Computed values

AlIn7P2Sb6 (#6), Se_P defect (next to 4 In), substitution level 1/4 by MACE-MPA-0 (machine-learned potential) → substitution energy E_sub -0.54 eV